DFT results

dissociative electron capture by gaseous MoO(NH2) to give Mo(NH2) + O⁻ by ωB97M-V//ωB97X-D3(BJ) (remark: not checked against measurements; a structure keeps a stray imaginary mode) -> thermodynamic energy threshold E_thr at 0 K 4.95 eV
HfO2 [Pca21], Cd on Hf's site by HSE (remark: this charge state isn't settled) -> nearest-neighbour distance dNN of Cd (neighbour: O), charge +2 2.16 Å, magnitude of the Cd displacement from its lattice site for defect charge +2 0.10 Å, nearest-neighbour distance dNN of Cd (neighbour: O), charge +1 2.11 Å, magnitude of the Cd displacement from its lattice site for defect charge +1 0.10 Å, nearest-neighbour distance dNN of Cd (neighbour: O), charge 0 2.12 Å, magnitude of the Cd displacement from its lattice site for defect charge 0 0.08 Å
Mg4Rh7P6 [Im-3m, no. 229], after r2SCAN structural relaxation by r2SCAN + Boltzmann transport with a constant mean free path (remark: this method missed its lab check) -> initial slope dρ_H/dB of the ordinary Hall resistivity at 295 K (negative if electron-like) 9.28 ×10⁻¹⁰ m³/C
an extra Pb atom in fluorosilicate glass (SiOF) with 7% F, Fermi level at mid-gap by DD-PBE0 on r2SCAN geometries (remark: not checked against measurements; the glass is a bond-switching model) -> most stable charge state 1 e
a shorted capacitor of tetragonal (P4mm) KNbO3 (001) between Rh(001) electrodes, 17 cation planes thick, ending in NbO2, fcc Rh strained to fit the film, abrupt single-domain model by r2SCAN+rVV10 (remark: the same calculation in HSE06 missed its lab check; sensitive to the k-mesh; carriers spilled into the film in r2SCAN+rVV10, so barriers and fields reflect a pinned band edge, not the interface) -> conduction-band offset from the electrode Fermi level (P away from the interface) 0.15 eV, electron injection barrier at the electrode to which the polarization points -0.51 eV, EF − EV at the interface that the polarisation points away from 1.83 eV, hole barrier height for polarization directed toward the interface 2.49 eV
gas-phase dissociative electron attachment e⁻ + AlMe(OH) → AlMe + OH⁻ by r2SCAN-D4//ωB97X-D3(BJ) (remark: not checked against measurements) -> thermodynamic energy threshold E_thr at 0 K 2.57 eV
Ne + Te system (two neutral atoms in free space), lowest-lying electronic state obtained by scalar-relativistic r2SCAN -> E(HOMO) at a distance of 0.5 Å -4.58 eV, E(HOMO) at a distance of 0.6 Å -4.39 eV, E(HOMO) at a distance of 0.7 Å -4.34 eV, E(HOMO) at a distance of 0.8 Å -5.13 eV, E(HOMO) at a distance of 0.9 Å -5.61 eV, E(HOMO) at a distance of 1 Å -5.20 eV
SiC [P63mc], 4H polytype, in compression along [10-10], other stresses relaxed by r²SCAN -> elastic strain energy per atom under a compressive strain of 0.8% 1.1 meV/atom, elastic strain energy per atom under a compressive strain of 2% 6.7 meV/atom, elastic strain energy per atom under a compressive strain of 4% 27.0 meV/atom, elastic strain energy per atom under a compressive strain of 6% 61.5 meV/atom, elastic strain energy per atom under a compressive strain of 8% 110.7 meV/atom, elastic strain energy per atom under a compressive strain of 10% 174.4 meV/atom